Simulation summary

[HSE06 on r²SCAN geometries] amorphous InGaZnO4 of low density (5.53 g/cm³), Ga atom (neighbours O at 1.83, 1.84 and 1.86 Å; nearest metal In at 2.94 Å; 1.67 Å from the defect) with the most spin in its sphere at an O vacancy (charge +1; the missing O was bonded to 2 In, 1 Ga and 1 Zn; nearest metals Ga at 1.7 Å, Zn at 2.0 Å, In at 2.5 Å, In at 2.9 Å and Ga at 3.2 Å) (remark: a learned potential made the glass; this form is never the stable one in HSE06): net s spin on the atom (in its PAW sphere) = 0.074 electrons, net p spin on the atom (in its PAW sphere) = 0.085 electrons, net d spin on the atom (in its PAW sphere) = 0.016 electrons